Simulation summary

A neutral Fe vacancy in L12 Pd3Fe (Pm-3m) (32-atom cell) was studied in DFT-r2SCAN (remark: doubtful), where its total spin magnetic moment of the cell equals 31.11 μB.
A silicon atom occupying an arsenic lattice site (Si_As) in CaAs2O6 (P-31m) (on 1 of 6 sublattice sites) was studied in revTPSS, where its total spin magnetic moment of the cell equals 1 μB and its largest atomic spin magnetic moment equals 0.110 μB.
A neutral P interstitial in Zn3PbSn2P6 (P-4m2) (24-atom cell) was studied in DFT (LDA) (remark: doubtful), where its total spin magnetic moment of the cell equals 0.000 μB and its largest atomic spin magnetic moment equals 0.000 μB.
Within DFT-PBEsol, an aluminum atom occupying a silicon lattice site (Al_Si) (site 2 of 3) in ordered Ge1.5Si1.5N4 (Pm) (on 1 of 6 sublattice sites) (remark: doubtful: the moment doesn't fit the electron count, so bands are partly filled on this k-mesh) is found to have a total spin magnetic moment of the cell of 0.619 μB and a largest atomic spin magnetic moment of 0.164 μB.
An arsenic atom occupying a selenium lattice site (As_Se) (site 2 of 3) in BiSb3Se3Te3 (Cm) (on 1 of 9 sublattice sites) was studied in PBE+D3(BJ) (remark: doubtful), where its total spin magnetic moment of the cell equals 0.449 μB and its largest atomic spin magnetic moment equals 0.040 μB.
A neutral H vacancy in Sr2H2ClBr (P4mm) (24-atom cell) was studied in TASK, where its total spin magnetic moment of the cell equals 1 μB and its largest atomic spin magnetic moment equals 0.039 μB.
Within DFT-r2SCAN, N substituting for O (site 1 of 4) in MgZn3O4 (P3m1) (1 in 16) (remark: doubtful) is found to have a total spin magnetic moment of the cell of 1 μB.
A carbon atom occupying a nitrogen lattice site (C_N) (site 1 of 2) in beta-trisilicon tetranitride (P63/m) (on 1 of 24 sublattice sites) was studied in DFT-r2SCAN, where its total spin magnetic moment of the cell equals 1 μB and its largest atomic spin magnetic moment equals 0.405 μB.
A gold atom occupying a zinc lattice site (Au_Zn) in ordered Mg0.5Zn0.5O (R-3m) (biaxially strained by -1.5% in the (0001) plane ({111} in cubic notation), 25% replaced by gold) was studied in DFT-PBEsol, where its total spin magnetic moment of the cell equals 0.920 μB and its largest atomic spin magnetic moment equals 0.426 μB.
A neutral aluminum-on-antimony antisite (Al_Sb) in InAlAsSb (R3m) (28 atoms/cell) was studied in DFT-PBE, where its total spin magnetic moment of the cell equals 0.000 μB and its largest atomic spin magnetic moment equals 0.000 μB.
Within DFT-PBEsol, a lead atom occupying a gallium lattice site (Pb_Ga) in a sheet of gallium monosulfide (on 1 of 18 sublattice sites) (remark: doubtful: the moment doesn't fit the electron count, so bands are partly filled on this k-mesh) is found to have a total spin magnetic moment of the cell of 0.500 μB and a largest atomic spin magnetic moment of 0.055 μB.
C substituting for N (site 4 of 4) in InB5N6 (Cm) (16.7% C) was studied in rev-vdW-DF2, where its total spin magnetic moment of the cell equals 0.980 μB and its largest atomic spin magnetic moment equals 0.318 μB.